First-principles data

When the reaction cyclo[C(CH2CH3)(O)CHCHCHCH]* → (EtCp)* + O* on Ru(0001) is calculated with harmonic transition-state theory on RPBE//rev-vdW-DF2, the log₁₀ of the forward rate constant k$_{f}$ (s⁻¹) at 200 °C is 11.1, the log₁₀ of the forward rate constant k$_{f}$ (s⁻¹) at 300 °C is 11.5, the log₁₀ of the forward rate constant k$_{f}$ (s⁻¹) at 400 °C is 11.7 and the log10 of the reverse rate coefficient in s⁻¹ per surface site at 300 °C, for unit coverages of the reacting species is -0.1.

We ran RPBE//r2SCAN+rVV10 on the reaction AsH2C(CH3)3(g) → AsHC(CH3)3* + H* (dissociative adsorption) at neighbouring atoms of two dimers in one row (bare Ge and bare Ge) on 2×1 reconstruction of the clean Ge(001) surface (2.56 nm² cell) (remark: r2SCAN+rVV10 missed its lab check on barriers) and found that its activation energy from the adsorbed state is 0.67 eV, its transition-state energy relative to the separated reactants is 0.42 eV and its activation energy for the back reaction is 0.80 eV.